Simulation summary

| formula | space group | functional | result |
|---|---|---|---|
| orthorhombic AuGa2La | #63 | r²SCAN | heat of formation -0.79 eV atom⁻¹ |
| cubic AgCo4Zr | #216 | r²SCAN | number of electrons in occupied 4d states per Zr atom 3.3; centre of gravity of the occupied Zr 4d states with respect to the Fermi energy -2.67 eV; number of electrons in occupied 3d states per Co atom 7.8; centre of gravity of the occupied Co 3d states with respect to the Fermi energy -2.73 eV; number of electrons in occupied 4d states per Ag atom 9.7; centre of gravity of the occupied Ag 4d states with respect to the Fermi energy -5.36 eV |